Computed values

Crystal, Case, Theory, Remark, Initial-state Zn 1s binding-energy shift (relative to its element's mean in the defect-free film) [eV], Initial-state Zn 1s binding-energy shift (relative to the same atom without the defect) [eV]
low-density amorphous structure of InGaZnO4 at 5.24 grams per cubic centimetre, "Zn atom (neighbours O at 1.94, 1.96, 1.99 and 2.12 Å; nearest metal Zn at 3.07 Å; 2.71 Å from the defect) at interstitial H (charge +1; as a hydroxyl; nearest metals In at 2.6 Å, Zn at 2.7 Å, Zn at 2.7 Å, Zn at 2.7 Å and Ga at 3.3 Å)", DFT-r2SCAN, "not checked against measurements; a learned potential made the glass; without the cell's charged background, about 0.2 eV higher per unit of positive charge; with the core hole its sign may differ", 0.07, 0.45